First-principles data

PbTh(AsO₄)₂ in C2/m
functional: r2SCAN meta-GGA
m_e*: 1.00 m₀